First-principles data

compound; symmetry; system; functional; remark; result
MnPtSe4; C2/m; -; rev-vdW-DF2; -; bulk modulus 49 GPa
WMn2Zn; P4/mmm; -; HSE06; doubtful; "elastic constant C44 91.59 GPa; Poisson's ratio (Hill average) 0.218; longitudinal speed of sound in a polycrystal 4.613 km/s; transverse speed of sound in a polycrystal 2.771 km/s; elastic Debye temperature 366.8 K"
Sn4TiSSe9; P3m1; -; r2SCAN+rVV10; -; lowest optical phonon at the zone centre (negative if imaginary) 12.36 cm⁻¹
Mo4NbW; Cmmm; -; MS-B86bl; -; density of states within about 0.2 eV of the Fermi level 0.487 states/eV per atom
S3Sb2; R-3c; -; r²SCAN; -; mean electron effective mass 0.29 m_e
MnFe4; C2/m; +2.4% biaxial strain in the (001) plane; PBEsol; -; "density of states within about 0.2 eV of the Fermi level 0.917 states/eV per atom; spin polarisation near the Fermi level 41.08 %; largest spin moment on one atom 2.254 μB; energy relative to the unstrained cell 16.45 meV/atom; mean in-plane stress, positive in tension 10.04 GPa"
B6La; Pm-3m; -; rVV10; -; calculated band gap 0.0 eV
AlAs2In4P3; I-4m2; -; PBEsol; -; "elastic constant C13 51.17 GPa; elastic constant C33 91.54 GPa; elastic constant C44 42.69 GPa; Poisson's ratio (Hill average) 0.287; Vickers hardness (empirical estimate) 4.878 GPa; longitudinal speed of sound in a polycrystal 4.768 km/s"
AlAsInP; P3m1; -; r2SCAN+D3(BJ); doubtful; mean electron effective mass 0.36 m_e
NaMgAsO4; I-4; -; SevenNet-0 (machine-learned potential); -; formation energy -1.9 eV/atom
NbTe2; P-6m2; -; rVV10; -; density of states within about 0.4 eV of the Fermi level 0.814 states/eV per atom
FeMnPt2; Pmmm; -; HSE06; "not the ground state; doubtful: it relaxed to a cell whose proportions differ from the given one's by over 8%; without LO-TO splitting"; highest zone-center phonon frequency 264 cm-1
BaCa2CdInZn2; R3m; -; PBEsol; -; bulk modulus 31 GPa
Cd2Hg2Se5Zn; I-4m2; +2% uniaxial strain along [001]; HSE06; -; "calculated smallest direct gap 0.740 eV; energy relative to the unstrained cell 1.036 meV/atom; uniaxial stress, positive in tension 0.632 GPa"
BaO6Sn4Sr; Amm2; -; PBEsol+D3; -; calculated smallest direct gap 0.717 eV
N2Se2Sr5; C2/m; -3% biaxial strain in the (001) plane; PBEsol; -; calculated band gap 0.7 eV